DFT results

ThCr2Si2-type BaPd2As2 (100), 8.9 Å thick film by SevenNet-l3i5 (machine-learned potential) → γ_surf 0.45 J/m^2